Crystal, Case, Theory, Remark, Result
"InN(0001)-(2×2)-In_ad, clean surface", "reaction CH4(g) → CH3* + H* (dissociative adsorption; CH3 goes to the In rest atom and H to the In adatom) at an adatom and the nearest rest atom (bare In and bare In), periodic surface cell, 1.30 nm²", rev-vdW-DF2//r2SCAN+rVV10, r2SCAN+rVV10 missed its lab check on barriers; its electronic state is in doubt; the path was followed in a higher electronic state, ETS − E(separated reactants) 1.50 eV; backward reaction barrier 1.66 eV
vitreous ZnSnO3, "reaction Zn-O + H2 → Zn-H + H-O of one molecule with one Zn-O bond, at a representative 2.06 Å Zn–O bond, with the attacked Zn coordinated by 5 O, and the leaving O by 2 Sn and 2 Zn at 104°, 109° and 110° to that bond", rev-vdW-DF2 on r2SCAN+rVV10 geometries, "barely checked against measurements; a learned potential made the glass; probably about 0.2 eV too low, to judge by coupled cluster on molecules; the search is unsure in glasses with a metal; reducing the cations instead may be far more favourable; the attacked bond doesn't fully break; a higher saddle may lie on the way", ETS (vs. free gas + empty glass) 1.64 eV; barrier height from the molecule's lowest-energy configuration adjacent to the bond 0.74 eV
vitreous GeSe, "reaction Ge-Se + NH3 → Ge-NH2 + H-Se of one molecule with one Ge-Se bond, single typical bond, r = 2.4 Å, nearest neighbors 2 Se + 2 Ge for the attacked Ge and 2 Ge for the leaving Se, θ(Ge–Se–Ge) = 96°", r2SCAN+rVV10, "barely checked against measurements; a learned potential made the glass; probably about 0.2 eV too low, to judge by coupled cluster on molecules; the highest of 2 saddles; the attacked bond doesn't fully break", ETS (vs. free gas + empty glass) 1.70 eV
"Ge(111) capped by a monolayer of H, one on each topmost Ge", "etch step (*Ge)SiBr3 + Br(g) → *Ge• + SiBr4(g) (Br• breaking the last Si-Ge back bond, from the Si side), 1.25 nm^2 surface supercell", r2SCAN+rVV10, this method missed its lab check on barriers; a barrierless path may exist; its electronic state is in doubt; semilocal DFT tends to lower or remove radicals' barriers; without the halogen atom's spin-orbit coupling, ETS − E_separated reactants -0.22 eV
amorphous SiO_x (x = 1.75) in a supercell of composition Si40O70, "reaction Si-O + HCl → Si-Cl + H-O of one molecule with one Si-O bond, search over bonds of this kind, lowest result", r2SCAN+rVV10, "barely checked against measurements; the glass is a bond-switching model; probably about 0.2 eV too low, to judge by coupled cluster on molecules", ETS (vs. free gas + empty glass) 0.25 eV
"a-SiOCN (11 at.% H, Si40O40N18C10H14 supercell)", "reaction Si-C + CH3OH → Si-OCH3 + H-C of one molecule with one Si-C bond, at a single typical bond 1.86 Å long, where the attacked Si has 2 Si–O, 1 Si–N and 1 Si–C bonds and the leaving C has 2 C–H and 2 C–Si bonds, the reacting one at 109°, 110° and 112° to the others", rev-vdW-DF2 on r2SCAN+rVV10 geometries, "barely checked against measurements; the glass is a bond-switching model; probably about 0.2 eV too low, to judge by coupled cluster on molecules", ETS (vs. free gas + empty glass) 2.26 eV; barrier height from the molecule's lowest-energy configuration adjacent to the bond 3.06 eV
hydroxylated α-Al2O3(0001) with 5.1 terminal and 5.1 bridging OH per nm², "reaction O-H* + ZrCl4 → O-ZrCl3* + HCl (first ligand exchange), slab area 1.37 nm² per cell", RPBE//r2SCAN+rVV10, r2SCAN+rVV10 missed its lab check on barriers, barrier height measured from the separated reactants 1.54 eV; reverse activation energy relative to the adsorbed products 0.42 eV
(0001) face of beta-Si3N4 carrying 6.0 NH2 and 6.0 NH groups per square nanometer, "etch step (*N)TiF3 + HCl(g) → *NH + TiClF3(g) (HCl breaking the last Ti-N back bond; once the site has reacted with 2 HF; Ti in place of the reacting Si atom; the site also has a dative bond to *NH; the site also has a dative bond to *NH2), supercell cross-section 1.50 nm²", rev-vdW-DF2//r2SCAN+rVV10, r2SCAN+rVV10 missed its lab check on barriers; a higher saddle may lie on the way; a lower path may exist; the reference surface relaxed to a lower form, energy of the transition state with respect to the infinitely separated reactants 2.88 eV; reverse activation energy relative to the adsorbed products 3.06 eV
organosilicate glass (SiCOH) with one methyl group to each Si (modelled as Si22C22O33H66), "reaction Si-CH3 + HBr → Si-Br + CH4 of one molecule with one Si-CH3 bond, lowest found in a search over such bonds", PBE0-D3(BJ) on r2SCAN+rVV10 geometries, "barely checked against measurements; the glass is a bond-switching model; probably about 0.2 eV too low, to judge by coupled cluster on molecules", ETS (vs. free gas + empty glass) 1.04 eV
vitreous Y2Si2O7, "reaction Y-O + NH3 → Y-NH2 + H-O of one molecule with one Y-O bond, one typical reaction site, bond length 2.37 Å, first shell of the attacked Y: 7 O, of the leaving O: 1 Si and 2 Y at 87° and 129° to the bond", r2SCAN+rVV10, "barely checked against measurements; a learned potential made the glass; other bonds change too; probably about 0.2 eV too low, to judge by coupled cluster on molecules; the search is unsure in glasses with a metal; the attacked bond doesn't fully break", ETS (vs. free gas + empty glass) 2.48 eV; barrier height from the molecule's lowest-energy configuration adjacent to the bond 0.73 eV
vitreous Nb2O5, "reaction Nb-O + CH3OH → Nb-OCH3 + H-O of one molecule with one Nb-O bond, one scissile bond of 3.39 Å selected for a low-lying transition state, with 5 O around the target Nb and 2 Nb around the leaving O, whose other bonds are at 113° and 134° to it", rev-vdW-DF2 on r2SCAN+rVV10 geometries, "barely checked against measurements; a learned potential made the glass; other bonds change too; probably about 0.2 eV too low, to judge by coupled cluster on molecules; the search is unsure in glasses with a metal; the attacked bond doesn't fully break; counted from a lower form of the glass", ETS (vs. free gas + empty glass) -0.28 eV
amorphous Hf2Si2O5N2, "reaction Hf-N + H2 → Hf-H + H-N of one molecule with one Hf-N bond, at one 2.22 Å bond picked as typical, with the attacked Hf bonded to 3 O and 4 N, and the leaving N to 4 Hf at angles of 94°, 112° and 113° to the bond", r2SCAN on r2SCAN+rVV10 geometries, "barely checked against measurements; a learned potential made the glass; other bonds change too; probably about 0.2 eV too low, to judge by coupled cluster on molecules; the search is unsure in glasses with a metal; the attacked bond doesn't fully break; includes a lasting rearrangement of the glass", ETS (vs. free gas + empty glass) 1.77 eV
"a-SiBCN (8 at.% H, Si28B24N54C8H10 supercell)", "reaction B-N + HBr → B-Br + H-N of one molecule with one B-N bond, at one 1.47 Å bond selected for low product energy, attacked B coordinated by 3 N, leaving N by 3 B, B–N–B angles of 96° and 118° to the breaking bond", PBE0-D3(BJ) on r2SCAN+rVV10 geometries, "barely checked against measurements; the glass is a bond-switching model; this glass's gap and easiest reactions may be those of defects; probably about 0.2 eV too low, to judge by coupled cluster on molecules; the attacked bond doesn't fully break", ETS (vs. free gas + empty glass) 1.16 eV; barrier height from the molecule's lowest-energy configuration adjacent to the bond 1.60 eV
non-crystalline silicon oxycarbide containing 9 atom % C but no H (simulation cell Si42C10O64), "reaction Si-C + HCl → Si-Cl + H-C of one molecule with one Si-C bond, Si–C 1.89 Å, one bond taken as typical, target Si linked to 3 O and 1 C, outgoing C linked to 4 Si at 107°/114°/117° to the bond", PBE0-D3(BJ) on r2SCAN+rVV10 geometries, "barely checked against measurements; the glass is a bond-switching model; probably about 0.2 eV too low, to judge by coupled cluster on molecules", ETS (vs. free gas + empty glass) 2.79 eV; barrier height from the molecule's lowest-energy configuration adjacent to the bond 1.85 eV
vitreous HfAl2O5, "reaction Hf-O + NH3 → Hf-NH2 + H-O of one molecule with one Hf-O bond, search over bonds of this kind, lowest result", PBE0-D3(BJ) on r2SCAN+rVV10 geometries, "barely checked against measurements; a learned potential made the glass; probably about 0.2 eV too low, to judge by coupled cluster on molecules; the search is unsure in glasses with a metal; the molecule may have easier ways to react; the attacked bond doesn't fully break; a higher saddle may lie on the way", ETS (vs. free gas + empty glass) -0.06 eV
α-quartz SiO2(0001) surface with 9.7 geminal OH groups per nm², "etch step (*O)2SiCl2 + HCl(g) + H2O(g) → (*O)SiCl3 + *OH + H2O(g) (HCl breaking the Si-O back bond, with H2O as the proton's relay), supercell cross-section 1.44 nm²", r2SCAN+rVV10, this method missed its lab check on barriers; a lower path may exist, energy of the transition state with respect to the infinitely separated reactants 1.04 eV; reverse activation energy relative to the adsorbed products 1.16 eV
monoclinic HfO2(-111) bearing 2.3 terminal OH and 2.3 bridging OH per nm² (hydroxylated), "reaction O-H* + GeF4 → O-GeF3* + HF (first ligand exchange), slab area 1.31 nm² per cell", rev-vdW-DF2//r2SCAN+rVV10, r2SCAN+rVV10 missed its lab check on barriers, barrier height measured from the separated reactants -1.59 eV; reverse activation energy relative to the adsorbed products 0.60 eV
vitreous Al3O3N, "reaction Al-O + NH3 → Al-NH2 + H-O of one molecule with one Al-O bond, attack at Al bearing 3 O and 2 N, one 1.98 Å bond chosen as representative, leaving O attached to 3 Al with its other bonds 88° and 123° from it", rev-vdW-DF2 on r2SCAN+rVV10 geometries, "barely checked against measurements; a learned potential made the glass; other bonds change too; probably about 0.2 eV too low, to judge by coupled cluster on molecules; the search is unsure in glasses with a metal", ETS (vs. free gas + empty glass) 3.15 eV
hydrogenated amorphous silicon-carbon alloy (a-SiC:H) with 42 at.% H (model composition Si40C44H60), "reaction Si-CH3 + H2S → Si-SH + CH4 of one molecule with one Si-CH3 bond, search over bonds of this kind, lowest result", rev-vdW-DF2 on r2SCAN+rVV10 geometries, "barely checked against measurements; the glass is a bond-switching model; probably about 0.2 eV too low, to judge by coupled cluster on molecules", ETS (vs. free gas + empty glass) 1.78 eV
Si(100)-(2×1) passivated with one H per dimer atom (two per dimer), "etch step (*Si)SiCl3 + Cl(g) → *Si• + SiCl4(g) (Cl• breaking the last Si-Si back bond; once the site has reacted with 2 HCl), 1.18 nm^2 surface supercell", HSE06-D3(BJ)//r2SCAN+rVV10, this method missed its lab check on barriers; a barrierless path may exist; its electronic state is in doubt; semilocal DFT tends to lower or remove radicals' barriers; the path was followed in a higher electronic state; without the halogen atom's spin-orbit coupling, ETS − E_separated reactants 0.28 eV
phosphosilicate glass (PSG) with P:Si = 1:8 (Si32P4O74 model), "reaction Si-O + H2S → Si-SH + H-O of one molecule with one Si-O bond, averaged over 3 representative bonds", rev-vdW-DF2 on r2SCAN+rVV10 geometries, "barely checked against measurements; the glass is a bond-switching model; probably about 0.2 eV too low, to judge by coupled cluster on molecules", ETS (vs. free gas + empty glass) 2.19 eV; barrier height from the molecule's lowest-energy configuration adjacent to the bond 1.77 eV
vitreous Ga2O3, "reaction Ga-O + NH3 → Ga-NH2 + H-O of one molecule with one Ga-O bond, for one representative 2.01 Å Ga–O bond, attacked Ga coordinated by 6 O, leaving O by 3 Ga, at 112° and 136° to the breaking bond", PBE0-D3(BJ) on r2SCAN+rVV10 geometries, "barely checked against measurements; a learned potential made the glass; other bonds change too; probably about 0.2 eV too low, to judge by coupled cluster on molecules; the search is unsure in glasses with a metal; includes a lasting rearrangement of the glass; a higher saddle may lie on the way", ETS (vs. free gas + empty glass) 2.06 eV
amorphous La2Si2O7, "reaction La-O + H2 → La-H + H-O of one molecule with one La-O bond, lowest found in a search over such bonds", PBE0-D3(BJ) on r2SCAN+rVV10 geometries, "barely checked against measurements; a learned potential made the glass; probably about 0.2 eV too low, to judge by coupled cluster on molecules; the search is unsure in glasses with a metal; the attacked bond doesn't fully break", ETS (vs. free gas + empty glass) 0.33 eV
amorphous hydrogenated silicon-rich nitride (SiN:H) with 13 atomic percent hydrogen (simulation cell Si52N56H16), "reaction Si-H + H2 → Si-H + H2 of one molecule with one Si-H bond, averaged over 3 representative bonds", PBE0-D3(BJ) on r2SCAN+rVV10 geometries, "barely checked against measurements; the glass is a bond-switching model; probably about 0.2 eV too low, to judge by coupled cluster on molecules", ETS (vs. free gas + empty glass) 2.47 eV; barrier height from the molecule's lowest-energy configuration adjacent to the bond 2.44 eV
amorphous MgAl2O4, "reaction Al-O + HF → Al-F + H-O of one molecule with one Al-O bond, at one 1.76 Å bond picked for a low transition state, with the attacked Al bonded to 4 O, and the leaving O to 2 Al and 1 Mg at angles of 109° and 151° to the bond", r2SCAN on r2SCAN+rVV10 geometries, "barely checked against measurements; a learned potential made the glass; other bonds change too; probably about 0.2 eV too low, to judge by coupled cluster on molecules; the search is unsure in glasses with a metal; the attacked bond doesn't fully break; a higher saddle may lie on the way", ETS (vs. free gas + empty glass) -0.32 eV
bare Ti(0001) facet, "reaction CoCp(CO)2 → Co(C5H5)(CO)* + CO* (dissociative adsorption), periodic surface cell, 1.19 nm²", rev-vdW-DF2//r2SCAN+rVV10, r2SCAN+rVV10 missed its lab check on barriers; its electronic state is in doubt; r2SCAN+rVV10's magnetism here may be an artefact, ETS − E(separated reactants) -6.83 eV; backward reaction barrier 0.08 eV
amorphous SnO2, "reaction Sn-O + NH3 → Sn-NH2 + H-O of one molecule with one Sn-O bond, at one 2.07 Å bond picked as typical, with the attacked Sn bonded to 5 O, and the leaving O to 3 Sn at angles of 113° and 128° to the bond", rev-vdW-DF2 on r2SCAN+rVV10 geometries, "barely checked against measurements; a learned potential made the glass; other bonds change too; probably about 0.2 eV too low, to judge by coupled cluster on molecules; the search is unsure in glasses with a metal; the attacked bond doesn't fully break; includes a lasting rearrangement of the glass", ETS (vs. free gas + empty glass) 3.53 eV
vitreous GeSe2, "reaction Ge-Se + H2S → Ge-SH + H-Se of one molecule with one Ge-Se bond, attack at the Ge of one GeSe4 unit, 2.38 Å bond picked for low final-state energy, leaving Se shared by 2 Ge with a bridging angle of 81°", PBE0-D3(BJ) on r2SCAN+rVV10 geometries, "barely checked against measurements; a learned potential made the glass; probably about 0.2 eV too low, to judge by coupled cluster on molecules", ETS (vs. free gas + empty glass) 0.85 eV; barrier height from the molecule's lowest-energy configuration adjacent to the bond 1.35 eV
amorphous In2O3, "reaction In-O + NH3 → In-NH2 + H-O of one molecule with one In-O bond, mean over 3 typical bonds", r2SCAN on r2SCAN+rVV10 geometries, "barely checked against measurements; a learned potential made the glass; probably about 0.2 eV too low, to judge by coupled cluster on molecules; the search is unsure in glasses with a metal; at some sites the attacked bond doesn't fully break; at some sites it includes a lasting rearrangement of the glass", ETS (vs. free gas + empty glass) 2.94 eV
vitreous ZrSiO4, "reaction Si-O + H2 → Si-H + H-O of one molecule with one Si-O bond, a single typical 1.64 Å bond between the attacked Si (bound to 4 O) and the leaving O (bound to 2 Si, bond angle 120°)", r2SCAN+rVV10, "barely checked against measurements; a learned potential made the glass; other bonds change too; probably about 0.2 eV too low, to judge by coupled cluster on molecules; the search is unsure in glasses with a metal; the highest of 2 saddles", ETS (vs. free gas + empty glass) 2.42 eV; barrier height from the molecule's lowest-energy configuration adjacent to the bond 2.35 eV
vitreous GeO2, "reaction Ge-O + CH3OH → Ge-OCH3 + H-O of one molecule with one Ge-O bond, averaged over 3 representative bonds", rev-vdW-DF2 on r2SCAN+rVV10 geometries, "barely checked against measurements; a learned potential made the glass; probably about 0.2 eV too low, to judge by coupled cluster on molecules; at some sites the attacked bond doesn't fully break; at some sites a higher saddle may lie on the way", ETS (vs. free gas + empty glass) 0.95 eV
amorphous porous organosilicate (SiCOH) with a 2:3 molar ratio of methyl groups to silicon (Si27C18O45H54 structural model), "reaction Si-CH3 + H2S → Si-SH + CH4 of one molecule with one Si-CH3 bond, one typical bond, r = 1.84 Å, θ(Si–C–X) = 110°/111°/111°, nearest neighbors of attacked Si: 3 O and 1 C, of leaving C: 3 H and 1 Si", r2SCAN on r2SCAN+rVV10 geometries, "barely checked against measurements; the glass is a bond-switching model; probably about 0.2 eV too low, to judge by coupled cluster on molecules", ETS (vs. free gas + empty glass) 2.42 eV; barrier height from the molecule's lowest-energy configuration adjacent to the bond 2.61 eV